DFT results

Hf4SnC3 in P6_3/mmc, No. 194 | r²SCAN | ε1 at 633 nm 1.2 | imaginary dielectric function ε2(633 nm) 20
FeAl2(PO4)3 in P1, No. 1 | r2SCAN+U | P–O nearest-neighbor distance 1.53 Å | Al–O nearest-neighbor distance 1.74 Å | Fe–O nearest-neighbor distance 1.86 Å